r2SCAN+SOC predicts that YAu2Si2 (I4/mmm, no. 139) has a mean density of states in a window of roughly ±0.2 eV centred on EF of 0.231 states/eV per atom.
DFT (LDA) gives Sn7Ge3PbSi (P3m1) a mean density of states in a window of roughly ±0.4 eV centred on EF of 0.073 states/eV per atom.
DFT-r2SCAN gives Cs4Na4PoTe3 (I4mm, no. 107) a lowest optical phonon frequency at Γ (imaginary shown as negative) of 36.95 1/cm.
AM05 gives baddeleyite-type NbNO (P21/c) (+1.5% biaxial strain in the (010) plane) an elastic strain energy of 6.257 meV per atom and a mean in-plane normal stress in the tension-positive convention of 6.647 GPa.